- monoclinic Al13Co4 (C2/m), (001) facet, non-spin-polarized: r²SCAN surface energy 1.4 J/m2
- AlHf2N MAX phase (P6_3/mmc), (10-11) facet: r²SCAN surface energy 1.9 J/m2